Calculated properties

Task: estimate the DFT-PBEsol result for La2Co2I in P-6m2, No. 187 (remark: without LO-TO splitting).
Answer: highest Γ-point phonon frequency 266 cm-1

Task: estimate the DFT-PBEsol result for ZrOSe in P4/nmm, No. 129 (in the ZrOS lattice) (remark: doubtful: the gap is so narrow that the bands may be crossed or inverted).
Answer: computed energy gap 0.0 eV

Task: estimate the PET-OMat-S (machine-learned potential) result for LaAlTe2 in Pm, No. 6 (remark: without LO-TO splitting).
Answer: highest Γ-point phonon frequency 270 cm-1

As measured, unstrained TaB (Cmcm) has a band gap of 0 eV (a metal, no gap).
Task: estimate the DFT-HSE06 result for CrB-type tantalum monoboride ((001) plane strained biaxially by -0.8%).
Answer: computed energy gap 0.0 eV